1. bare TiN(100), reaction MoCl5 → MoCl4* + Cl* at a full inhibitor layer of phenylphosphonic acid (bound by PhPO3H2 → PC6H6O3* + ½ H2; 4.5 per nm²), 1.78 nm² cell, gas at 10 Pa: transition-state theory on rev-vdW-DF2//r2SCAN+rVV10 (remark: not checked against measurements; a product has no bond to the surface, and might desorb; each molecule is taken to wait as the bound ion; from a constrained structure, not a true saddle; the adsorbed precursor is ionized, so this holds only at about one per cell; the product can fall back, so it assumes a further step that takes 1 s; the top may be a constrained point on the way into the layer; with estimated vibrations) log10 of the net rate per site in s⁻¹ at 250 °C, ignoring competing reactions -6.2, log10 of the net rate per site in s⁻¹ at 400 °C, ignoring competing reactions -6.3, log10 of the net rate per site in s⁻¹ at 550 °C, ignoring competing reactions -7.8
2. a-HfO₂ (6.7 OH/nm²), (cyclopentadienyl)tris(dimethylamido)zirconium adsorbed on a full inhibitor layer of aniline (bound by aniline + OH* → C6H6N* + H2O; 4.2 per nm²), 1.19 nm² cell: HSE06-D3(BJ)//r2SCAN+rVV10 (remark: not checked against measurements; one patch of a glass that a learned potential made) adsorption energy for molecular (undissociated) adsorption, negative if favourable -0.80 eV
3. clean (111) surface of copper, HfCl4 adsorbed on a full inhibitor layer of methanesulfonic acid (bound by MeSO3H → CH3SO3* + ½ H2; 5.4 per nm²), 1.48 nm² cell: transition-state theory on rev-vdW-DF2//r2SCAN+rVV10 (remark: not checked against measurements; the reference layer relaxed to a lower form; with estimated vibrations) log10[k_des,mol (s⁻¹)] at 250 °C 8.7, log10[k_des,mol (s⁻¹)] at 350 °C 10.0
4. a-SiO₂ (4.1 OH/nm²), reaction O-H* + GaMe3 → O-GaMe2* + CH4 (GaMe3 = trimethylgallium) at a full inhibitor layer of (dimethylamino)trimethylsilane (bound by SiMe3(NMe2) + H* → SiC3H9* + C2H7N; 2.8 per nm²), 1.45 nm² cell: optB88-vdW//r2SCAN+rVV10 (remark: not checked against measurements; one patch of a glass that a learned potential made; the slab has a lower form) apparent barrier (transition state vs. separated reactants) 0.97 eV, activation energy from the adsorbed state 1.66 eV, ΔE_TS = E_TS(with inhibitor) − E_TS(without inhibitor), best site on each surface 1.45 eV, ΔE_r for forming the adsorbed products from the non-interacting reactants -0.67 eV, overall energy change of reaction from isolated reactants to isolated products -1.03 eV
5. bare W(110), reaction HfCl4 → HfCl3* + Cl* at a full inhibitor layer of phenylphosphonic acid (bound by PhPO3H2 → PC6H6O3* + ½ H2; 2.0 per nm²), less one molecule per cell,, 1.48 nm² cell, gas at 10 Pa: transition-state theory on optB88-vdW//r2SCAN+rVV10 (remark: not checked against measurements; other bonds change too; with estimated vibrations) log10 of the net rate per site in s⁻¹ at 150 °C, ignoring competing reactions 4.0, log10 of the net rate per site in s⁻¹ at 250 °C, ignoring competing reactions 3.5, log10 of the net rate per site in s⁻¹ at 350 °C, ignoring competing reactions 3.1
6. clean (0001) surface of ruthenium, reaction Hf(NMe2)4 → C8H23HfN4* + H* (by C-H scission; Hf(NMe2)4 = tetrakis(dimethylamido)hafnium) at a full inhibitor layer of CF3C2H4SH (bound by CF3C2H4SH → C3H4SF3* + ½ H2; 5.7 per nm²), 1.57 nm² cell: r2SCAN+rVV10 (remark: not checked against measurements; a surface atom is drawn up, over an unknown barrier; from a constrained structure, not a true saddle) apparent barrier (transition state vs. separated reactants) 4.73 eV, activation energy from the adsorbed state 5.27 eV, ΔE_TS = E_TS(with inhibitor) − E_TS(without inhibitor), best site on each surface 8.31 eV